DFT results

| Compound | System | Method | Remark | Initial-state As 3d binding-energy shift from the perfect crystal (mean over 2 atoms 2.9 Å from the defect's centre) [eV] | Initial-state As 3d binding-energy shift from the perfect crystal (one atom 3.4 Å from the defect's centre) [eV] | Initial-state As 3d binding-energy shift from the perfect crystal (mean over 2 atoms 3.7 Å from the defect's centre) [eV] | Initial-state As 3d binding-energy shift from the perfect crystal (mean over 2 atoms 3.9 Å from the defect's centre) [eV] | Initial-state As 3d binding-energy shift from the perfect crystal (one atom 4.4 Å from the defect's centre) [eV] | Initial-state As 3d binding-energy shift from the perfect crystal (one atom 4.6 Å from the defect's centre) [eV] |
|---|---|---|---|---|---|---|---|---|---|
| zinc-blende AsGa | defect pair of B on the Ga site and O on the As site, charge state -1 | r²SCAN | such values missed their lab check; one k-point can split like atoms by about 0.3 eV | -0.12 | -0.76 | -0.21 | -0.16 | -0.04 | -0.19 |